When the gas-phase abstraction Ru(C2H5)Cp(CO)2 + F → Ru(CH3CH)Cp(CO)2 + HF is calculated with r²SCAN-D4//ωB97X-D3(BJ) (remark: the same calculation in ωB97M-V missed its lab check on transition metals' reaction enthalpies), the enthalpy change from reactants to products at 298 K is -172.9 kJ mol⁻¹.

When the gas-phase protolysis TiCpCl3 + HBr → TiCpBrCl2 + HCl is calculated with PBE0-D3(BJ)//ωB97X-D3(BJ) (remark: the same calculation in ωB97M-V missed its lab check on transition metals' reaction enthalpies), the enthalpy change from reactants to products at 298 K is -3.2 kJ mol⁻¹.